DFT results

formula & system & functional & remark & result \\
\hline
hydroxylated (-111) surface of monoclinic ZrO2 with 4.5 bridging OH groups per nm² & band of the Zr-O stretch of O bonded to Hf and Zr (mixed with the antisymmetric Zr-O stretch of O bonded to Hf and three Zr; the lower in wavenumber of 2 such; one mode per cell) at the reacting site after the step O-H* + O-HfCl3* → (O)2HfCl2* + HCl (earlier: HfCl4 binds at O-H and loses Cl as HCl), 1.3 nm² cell & r2SCAN+rVV10 & the product may have lower forms; less sure, as it couples to atoms that were held & share of the named motion in the band 59 % \\
the aqueous oxidation of the Si-Si bond of Si(OH)3-SiH2BH3⁻ (a cluster model of boron-doped silicon) by HO2⁻ & 3 further explicit waters, etchant at 1 mol/L, multistep oxidation & ωB97M-V/SMD//B3LYP-D4 & this method missed its lab check; continuum solvation is poor at so high a charge & Gibbs energy of the reactant complex relative to the separated reactants (25 °C) 6.7 kJ/mol; Gibbs energy of the first transition state relative to the separated reactants (Si-O forms, 25 °C) 50.5 kJ/mol; Gibbs energy of the intermediate relative to the separated reactants (adduct, 25 °C) 26.4 kJ/mol; Gibbs energy of the second transition state relative to the separated reactants (Si-O forms, Si-Si breaks, O-O breaks and H transfer, 25 °C) 52.5 kJ/mol; Gibbs energy of the product complex relative to the separated reactants (25 °C) -549.7 kJ/mol \\
amorphous In-Ga-Zn oxide (In:Ga:Zn = 3:2:1) & Zn atom (bonded to 4 O; 3.70 Å from the defect) at interstitial H (charge -1; as H on metal; nearest metals In at 1.8 Å, Ga at 2.5 Å, Zn at 2.7 Å, In at 3.0 Å and Ga at 3.1 Å) & LAK on r2SCAN geometries & such values missed their lab check; a learned potential made the glass; usually not the lowest form at this charge & quadrupole coupling C_Q of ⁶⁷Zn 31.5 MHz \\
ferroelectric orthorhombic hafnium(IV) oxide & H–La defect pair (H_i–La_Hf), charge +1, spin 1/2, about C1 symmetry, nucleus: O with 1 O at 2.07 Å, 2 Hf at 2.09 to 2.11 Å and 1 La at 2.30 Å, with the most spin & PBEsol on HSE06 geometries & a lower, rearranged state exists; the electron may be partly the host's own & isotropic ¹⁷O hyperfine coupling a -38.2 MHz; axial ¹⁷O hyperfine coupling b (A∥ = a + 2b) -68.9 MHz; quadrupole coupling eQVzz/h of ¹⁷O -6.48 MHz; net spin on the atom (in its Voronoi cell) 0.429 electrons \\